Computed values

1. the reactant complex of the gas-phase ligand exchange SnH2Cl2 + BH3 → SnH3Cl + BH2Cl, singlet: ωB97X-D3(BJ) entropy at 298 K and 1 bar relative to the separated reactants -125.8 J/(mol K), Sn-B distance (additional bond between the two reactants) 2.34 Å, Sn-B Mayer bond order (additional bond between the two reactants) 0.40, H-B distance (additional bond between the two reactants) 1.29 Å, H-B Mayer bond order (additional bond between the two reactants) 0.56, total Hirshfeld charge on the first reactant's atoms 0.19 e
2. CH3 adsorbed on Al-terminated θ-CuAl2(001) precovered with 1.1 iPr-amd per nm², 1.83 nm² cell, iPr-amd: N,N'-diisopropylacetamidinate: optB88-vdW//rev-vdW-DF2 (remark: the same calculation in rev-vdW-DF2 missed its lab check on clean surfaces) adsorption energy (negative if bound) -2.38 eV
3. zinc-blende ZnSe (F-43m), Al on Zn's site next to a vacancy of Zn, in its lowest form at each charge: DD-r2SCAN (remark: not checked against measurements) lowest principal value of the elastic dipole (positive if it expands the crystal) (charge 0) -6.0 eV, middle principal value of the elastic dipole (positive if it expands the crystal) (charge 0) -2.4 eV, highest principal value of the elastic dipole (positive if it expands the crystal) (charge 0) -1.6 eV
4. Ru(0001) with no preadsorbed species, band of the C-H stretch of CH bonded to two C, Pt and Ru (4 modes per cell) at the reacting site after the step Pt(MeCp)Me3 → C9H15Pt* + H* (Pt(MeCp)Me3 dissociates at a C-H bond of the ring's methyl), computational cell 1.0 nm² in area: DFT-PBEsol (remark: not checked against measurements; the product may have lower forms) infrared intensity (per cell, field normal to the surface) 0.4 km/mol
5. bare germanium (001) surface with a 2×1 reconstruction, band of the bend of GeH bonded to three Ge (2 modes per cell) at the reacting site after the step PH3(g) → PH2* + H* (at the two atoms of one dimer (bare Ge and bare Ge)), computational cell 2.6 nm² in area: DFT-PBEsol (remark: not checked against measurements; the product may have lower forms) infrared intensity (per cell, field normal to the surface) 0.5 km/mol
6. TiSi (Pnma), Ru on Si's site: DFT-r2SCAN (remark: not checked against measurements) solution energy (against bulk Ru and bulk Si) 1.56 eV
7. In-Ga-Zn oxide (amorphous, 1:2:1 metal atomic ratio), metal atom (of those within 4 Å) whose 1s level changes most at interstitial H (charge +1): DFT-r2SCAN (remark: such values missed their lab check; a learned potential made the glass; some sites include a lasting rearrangement of the glass) size of the quadrupole coupling C_Q of ⁶⁷Zn (mean over 13 sites where that is Zn) 26.7 MHz, size of the quadrupole coupling C_Q of ⁶⁷Zn (lowest of 13 sites where that is Zn) 18.2 MHz, size of the quadrupole coupling C_Q of ⁶⁷Zn (highest of 13 sites where that is Zn) 54.0 MHz, scatter (1σ) of the size of the quadrupole coupling C_Q of ⁶⁷Zn (over 13 sites where that is Zn) 10.0 MHz, size of the quadrupole coupling C_Q of ⁷¹Ga (mean over 9 sites where that is Ga) 18.2 MHz, size of the quadrupole coupling C_Q of ⁷¹Ga (lowest of 9 sites where that is Ga) 11.7 MHz
8. amorphous In-Ga-Zn oxide (In:Ga:Zn = 5:1:3), O atom (bonded to 3 In and 1 Zn; 2.88 Å from the defect) at an O vacancy (charge 0; the missing O was bonded to 1 In, 1 Ga and 1 Zn; nearest metals Ga at 1.4 Å, Zn at 1.6 Å, In at 2.1 Å, Zn at 3.3 Å and Zn at 3.4 Å): DFT-r2SCAN (remark: not checked against measurements; a learned potential made the glass; with the core hole its sign may differ) initial-state O 1s binding-energy shift (relative to its element's mean in the defect-free film) 0.15 eV, initial-state O 1s binding-energy shift (relative to the same atom without the defect) 0.13 eV
9. monoclinic HfO2 (P21/c), Lu on Hf's site next to Ti on Hf's site, charge +2, spin 3/2, about C1 symmetry, nucleus: Hf with 7 O at 2.03 to 2.29 Å, 2.29 Å from the atom with the most spin: DD-PBE0 on HSE06 geometries net spin on the atom (in its Voronoi cell) -0.021 electrons
10. CoSi2 (Fm-3m), randomly placed interstitial C atoms, 2.9 per 100 lattice sites, begun near sites of Co, with those atoms pushed between the sites instead: DFT-PBEsol root-mean-square displacement of the atoms from their lattice sites 0.47 Å, largest principal strain against the perfect crystal at equal volume (in any cell, uncertain by up to 2 points) 0.8 %, mean number of Si neighbors of an interstitial 4.5, mean number of Co neighbors of an interstitial 0.1
11. few-layer MoSe2 (N = 5) with AbA BcB CaC BcB AbA stacking, registry given bottom first, anions in caps: DFT (LDA) (remark: not checked against measurements) lattice constant (fixed at the lone layer's) 3.244 Å, electrostatic potential step (vacuum above minus below) 0.0 mV, out-of-plane 2D polarization (positive upward) 0.000 pC/m
12. c-In2O3, substitutional Mg on the In site, In site surrounded by 6 O atoms averaging 2.19 Å away, m_tot(q = +1) = 2 μB, m_tot(q = 0) = 1 μB: DD-r2SCAN + one-dimensional multiphonon theory with HSE06 coupling (remark: the same atoms are lower as another defect; other routes probably dominate; such values missed their lab check badly, and real capture can be far faster) direct multiphonon capture cross-section at 300 K (electron capture at charge +1) 7.7e-21 cm²
13. diamond (C), N–N complex (N_C–N_C), charge +1, spin 1/2, about D3d symmetry, nucleus: C with 4 C at 1.53 to 1.55 Å, 2.51 Å from the atom with the most spin, mean of 12 alike: DFT-HSE06 principal ¹³C hyperfine value (smallest in size) 3.36 MHz, principal ¹³C hyperfine value (middle in size) 3.38 MHz, principal ¹³C hyperfine value (largest in size) 6.01 MHz, core-polarization part of the isotropic ¹³C hyperfine coupling -0.28 MHz
14. WSe2 (2H polytype, P63/mmc) containing 3.2×10²⁰ Sb atoms per cm³ on 1% of its Se lattice sites, bulk layered structure, periodically repeated neutral impurities, r2SCAN+rVV10 lattice of the pure host, spin-orbit coupling not included: r2SCAN on r2SCAN+rVV10 geometries (remark: the same calculation in HSE06 missed its lab check; the sampled k-points may miss some valleys) optical effective mass of the holes 0.917 m_e, unscreened plasma energy 0.696 eV
15. the reaction Si2H6* → SiH3SiH2* + H* on Ni/Si-terminated NiSi(111) precovered with 0.6 iPr-dad per nm², 1.54 nm² cell, iPr-dad: 1,4-diisopropyl-1,4-diazabutadiene: harmonic transition-state theory on optB88-vdW//rev-vdW-DF2 (remark: the same calculation in rev-vdW-DF2 missed its lab check on clean surfaces' barriers) log10 of the backward rate constant in s⁻¹ (300 °C, per site at unit coverages) -0.4, log10 of the reaction probability per collision from the gas (300 °C, if the layer doesn't block it) -0.8
16. VC (Fm-3m), interstitial O (O_i) diffusion, O on the C site with that atom kicked out in the ground state, at the highest saddle point for 3D diffusion, where O has 4 C and 4 V neighbors: DFT-r2SCAN (remark: run without spin, though r2SCAN would give the crystal moments) vibrational energy ħω of O in the fixed host (lower of two modes across the path) 72 meV, vibrational energy ħω of O in the fixed host (higher of two modes across the path) 72 meV
17. hydroxyl-covered β-phase Ga2O3(010), terminal OH 5.8 nm⁻², bridging OH 5.8 nm⁻², etch step *Ga + *OH + HF(g) + H2O(g) → *Ga-F + H2O(g) + H2O(g) (HF turning OH into H2O, with H2O as the proton's relay), simulation box with 1.37 nm² in-plane area: rev-vdW-DF2//r2SCAN+rVV10 (remark: not checked against measurements; a barrierless path may exist; a higher saddle may lie on the way; the saddle covers only a later part of the step) activation barrier (from the start of the path) 0.04 eV, transition-state energy (relative to the separated reactants) -1.56 eV
18. a-Ga-Zn-O (cation ratio Ga:Zn = 1:1), Zn atom (with a share of the trapped electrons; neighbours O at 1.92, 2.05 and 2.29 Å; nearest metal Ga at 2.33 Å; 4.18 Å from the defect) at interstitial H (charge -1; as a hydroxyl; nearest metals Zn at 2.4 Å, Zn at 2.4 Å, Zn at 2.5 Å, Zn at 2.6 Å and Ga at 2.7 Å): HSE06 ΔSCF on r2SCAN geometries (remark: not checked against measurements; a learned potential made the glass; metals trap two of the electrons; includes a lasting rearrangement of the glass; without the cell's charged background, about 0.2 eV higher per unit of positive charge) core-level Zn 2p binding-energy shift (relative to its element's mean in the defect-free film) -0.19 eV
19. Mo_Si near the a-SiO2/monolayer MoS2 interface, 6.9 Å deep in the a-SiO2 layer measured from interface 2, bonded to 4 O: HSE06+D3(BJ) (remark: one site in one model; this method missed its lab check) vertical level above valence band of monolayer MoS2 (charge +1 to 0) 1.71 eV, relaxation energy after the vertical transition (charge +1 to 0) 1.18 eV, vertical level above valence band of monolayer MoS2 (charge 0 to +1) -0.11 eV, relaxation energy after the vertical transition (charge 0 to +1) 0.64 eV, mass-weighted displacement ΔQ between the charge states (+1/0) 3.0 amu^½ Å
20. In-Ga-Zn oxide (amorphous, 1:3:2 metal atomic ratio), Zn atom (bonded to 4 O; 2.82 Å from the defect) at interstitial H (charge -1; as a hydroxyl; nearest metals Zn at 2.4 Å, Zn at 2.4 Å, Zn at 2.4 Å, Ga at 2.6 Å and In at 2.7 Å): HSE06 on r2SCAN geometries (remark: such values missed their lab check; a learned potential made the glass; metals trap two of the electrons, and in HSE06 such forms are almost never as stable as charge +1; includes a lasting rearrangement of the glass) quadrupole coupling C_Q of ⁶⁷Zn 9.0 MHz
21. threefold-coordinated Ge with two Si and one Ge neighbours and an unpaired dangling bond, near SiO2 on relaxed Si0.5Ge0.5(001), 1.4 Å into the Si0.5Ge0.5 from interface 1, total charge 0, reaction: Ge-H + H2O → Ge-OH + H2: RPBE (remark: one path at one site in one model; not checked against measurements) forward barrier 1.26 eV, reverse barrier 0.87 eV, reaction energy (final less initial state) 0.39 eV
22. a regular Si-O bond near the interface of SiO2 on Si0.75Ge0.25(001) strained to Si, 0.6 Å into the Si0.75Ge0.25 from interface 1, total charge 0, reaction: Si-O + NH3 → Si-NH2 + H-O: DFT-HSE06 (remark: one path at one site in one model; the bonds that change differ from those named; not checked against measurements) energy of the initial state relative to the neutral site alone and NH3 in the gas 0.57 eV, energy of the transition state relative to the neutral site alone and NH3 in the gas 2.33 eV, energy of the final state relative to the neutral site alone and NH3 in the gas 2.09 eV
23. amorphous InGaZnO4 surface model (OH coverage = 6.9 nm⁻²), band of the O-H stretch of hydrogen-bonded OH bonded to Ga and In (one mode per cell) at the reacting site after the step O-H* + O-SiH2(NEt2)* → (O)2SiH2* + HNEt2 (earlier: SiH2(NEt2)2 binds at O-H and loses NEt2 as HNEt2), computational cell 1.2 nm² in area: r2SCAN+rVV10 (remark: such values missed their lab check in r2SCAN+rVV10; one small patch, and a learned potential made the glass; the product may have lower forms; rough for a hydrogen-bonded group) anharmonic wavenumber (Morse estimate) 3049 cm-1
24. BAs:Ge (F-43m, N_Ge = 5.7×10²⁰ cm⁻³, 1.56% of B sites), periodically doped with neutral impurities, r2SCAN cell parameters from before doping, excluding SOC: LAK on r2SCAN geometries (remark: not checked against measurements) shift of the valence band edge on doping (aligned at the host's cores) -0.018 eV, spectral weight kept by the valence band edge 99 %, share of the valence band edge on Ge 0.9 %, shift of the conduction band edge on doping (aligned at the host's cores) -0.068 eV, spectral weight kept by the conduction band edge 98 %, share of the conduction band edge on Ge 3.2 %